Simulation summary

PBEsol run on WV3N4 in P3m1 finished: single-crystal elastic constant C33 = 529.9 GPa, single-crystal elastic constant C44 = 36.40 GPa, ν_VRH = 0.393, longitudinal sound speed in the polycrystalline material = 6.781 km/s, aggregate shear-wave velocity VS = 2.844 km/s, θD from the mean sound velocity = 434.3 K
rVV10 run on ordered Ga₀.₈₇₅Al₀.₁₂₅Te in P3m1, on the lattice of Ga7AlSe8 (remark: without LO-TO splitting) finished: top zone-centre optical mode = 429 1/cm
r2SCAN run on strontium aluminum niobate (Sr₂AlNbO₆) in I4/m (remark: doubtful) finished: single-crystal elastic constant C13 = 117.8 GPa, single-crystal elastic constant C33 = 319.5 GPa, single-crystal elastic constant C44 = 128.5 GPa, ν_VRH = 0.239, longitudinal sound speed in the polycrystalline material = 7.868 km/s, aggregate shear-wave velocity VS = 4.605 km/s
PET-MAD-S 1.6 (machine-learned potential) run on ordered Sn₀.₂₅Ge₀.₁₂₅Si₀.₆₂₅ in P-42m, +4.5% uniaxial strain along [110] finished: strain-induced change in total energy = 14.78 meV per atom, σ (uniaxial, tension positive) = 4.523 GPa
PBEsol run on Li₂SiS₃ in Cmc2₁ finished: ΔHf = -1.09 eV/atom
AM05 run on Li₂CsI₃ in P-4m2, at 4 GPa finished: calculated band gap Eg = 4.01 eV
r2SCAN+SOC run on Zr₂InAs in R3m finished: calculated band gap Eg = 0.00 eV
WC run on NaTlAu₂Te₂ in P-3m1 finished: ΔHf = -0.32 eV/atom